We ran r2SCAN meta-GGA on Hf₂TiN₂ [Pnma, #62] and found that its resistivity × MFP, worst axis is 29.4 ×10⁻¹⁶ Ω m².

When MnIr₃ [Pmmm, #47] is calculated with r2SCAN meta-GGA, the resistivity × MFP, worst axis is 18.5 ×10⁻¹⁶ Ω m².